DFT results

With r²SCAN+rVV10, we obtain for the band of the Hf-O stretch of OH bonded to Hf (mixed with the motion of the slab's own bonds; the higher in wavenumber of 2 such; one mode per cell) at the reacting site before the step O-H* + O-Hf(OH)3* → (O)2Hf(OH)2* + H2O (earlier: HfCl4 binds at O-H and loses Cl as HCl, then H2O replaces the grafted group's Cl with OH, releasing HCl (three times)) on amorphous SiO2 with 4.1 OH per nm² (1.5 nm² cell) (remark: one small patch, and a learned potential made the glass; less sure, as it couples to atoms that were held) a relative contribution of the named vibration to the band of 62 %.